DFT results

- Ta2CSe2 [P-3m1]: r2SCAN+rVV10 electronic density of states N(EF) with SO coupling 0.17 per eV per atom
- Bi8Te3 [R-3m]: r2SCAN+rVV10 electronic density of states N(EF) with SO coupling 0.06 per eV per atom
- Bi2Ir [C2/m]: r2SCAN+rVV10 electronic density of states N(EF) with SO coupling 0.49 per eV per atom
- ordered Sn0.75Ge0.25Te [P4/mmm]: r2SCAN+rVV10 electronic density of states N(EF) with SO coupling 0.00 per eV per atom
- AsTeSe4 [C2/m]: r2SCAN+rVV10 electronic density of states N(EF) with SO coupling 0.45 per eV per atom
- V2Ta2C3 [C2/m]: DFT (r2SCAN) electronic density of states N(EF) with SO coupling 0.50 per eV per atom, spin-orbit-corrected cohesive energy E_coh 7.41 eV/atom
- IrCu2O5 [C2/c]: DFT (r2SCAN) electronic density of states N(EF) with SO coupling 0.47 per eV per atom, spin-orbit-corrected cohesive energy E_coh 4.26 eV/atom
- SbTe [P-3m1]: r2SCAN+rVV10 electronic density of states N(EF) with SO coupling 0.04 per eV per atom
- HfSc4N5 [Immm]: DFT (r2SCAN) electronic density of states N(EF) with SO coupling 0.13 per eV per atom, spin-orbit-corrected cohesive energy E_coh 6.78 eV/atom
- PtSiBi [R-3m]: r2SCAN+rVV10 electronic density of states N(EF) with SO coupling 0.32 per eV per atom
- Ta4MnS8 [P6_3/mmc]: DFT (r2SCAN) electronic density of states N(EF) with SO coupling 0.33 per eV per atom, spin-orbit-corrected cohesive energy E_coh 5.63 eV/atom
- PdTa2Se5 [Cmcm]: r2SCAN+rVV10 electronic density of states N(EF) with SO coupling 0.12 per eV per atom
- NpIn2SrCl8 [P2/m]: r2SCAN+rVV10 electronic density of states N(EF) with SO coupling 0.36 per eV per atom
- 1T-tantalum carbosulfide: r2SCAN+rVV10 electronic density of states N(EF) with SO coupling 0.26 per eV per atom, spin-orbit-corrected cohesive energy E_coh 7.00 eV/atom
- Nd2AuP2O [C2/m]: DFT (r2SCAN) electronic density of states N(EF) with SO coupling 0.06 per eV per atom
- Pd2MnSn [Fm-3m]: DFT (r2SCAN) electronic density of states N(EF) with SO coupling 0.38 per eV per atom